Calculated properties

We ran HISS on the (100) surface of Zn2Ge3O8 [C2/m] (14.4 Å film) and found that its calculated direct gap Eg,dir is 5.530 eV. We ran M05-2X on Cu2HgSiSe4 [Pmn21, orthorhombic] and found that its calculated widest gap in the density of states around EF is 3.673 eV and its calculated E_LUMO − E_HOMO is 3.673 eV. When a neutral tellurium-site vacancy (site 2 of 4) in Mo4SSe3Te4 [P1, triclinic] (pure-element reservoirs, 24-atom supercell) is calculated with hybrid DFT (HSE06) (remark: doubtful: it includes the strain energy of another functional's geometry), the defect formation energy is 2.50 eV. When Sc3GaO6 [Cmc21, orthorhombic] is calculated with DFT (LDA), the calculated widest gap in the density of states around EF is 3.912 eV and the calculated E_LUMO − E_HOMO is 3.912 eV.